Simulation summary

formula; space group; system; theory; remark; result
ZnPt4Hf2Mg; No. 166; ε_[0001] = +2.4%, uniaxial; r²SCAN; -; mean transverse strain -0.883 %
MnRb2I6; No. 225; -; HSEsol; -; largest spin moment on one atom 4.020 μB
ZnLaPS; No. 166; -; PET-MAD-S 1.6 (machine-learned potential); without LO-TO splitting; highest zone-center phonon frequency 284 cm-1
MoWNbTa; No. 216; -; HSE; -; volume 16.6 Å³/atom